Computed values

Task: estimate the detailed balance with unit sticking on rev-vdW-DF2 result for Si2Cl6/C54-TiSi2(131) (Si/Ti-terminated, axis convention a < b < c) (remark: this method missed its lab check on binding energies).
Answer: lg(k_des/s⁻¹) at T = 200 °C 5.4, lg(k_des/s⁻¹) at T = 300 °C 7.4 and lg(k_des/s⁻¹) at T = 400 °C 8.7

Q: What does detailed balance with unit sticking on rev-vdW-DF2 give for SiF3CH3 adsorbed at the Si-terminated ZrSi2(021) surface, indexed with c < a < b (remark: this method missed its lab check on binding energies)?
A: The lg(k_des/s⁻¹) at T = 200 °C is 13.0, the lg(k_des/s⁻¹) at T = 300 °C is 13.3 and the lg(k_des/s⁻¹) at T = 400 °C is 13.5.

Q: What does detailed balance with unit sticking on r2SCAN+rVV10//rev-vdW-DF2 give for Al/Cu-terminated η2-CuAl(001) (axes b < c < a) with adsorbed cyclo[CH2CH2CHCHCHCHCHCH] (remark: the same calculation in rev-vdW-DF2 missed its lab check on binding energies)?
A: The lg(k_des/s⁻¹) at T = 200 °C is -10.9, the lg(k_des/s⁻¹) at T = 300 °C is -5.8 and the lg(k_des/s⁻¹) at T = 400 °C is -2.3.

Q: What does detailed balance with unit sticking on optB88-vdW//rev-vdW-DF2 give for adsorbed SiF2I2 on Co/Si-terminated CoSi2(110) (remark: the same calculation in rev-vdW-DF2 missed its lab check on binding energies)?
A: The lg(k_des/s⁻¹) at T = 200 °C is 8.1, the lg(k_des/s⁻¹) at T = 300 °C is 9.6 and the lg(k_des/s⁻¹) at T = 400 °C is 10.6.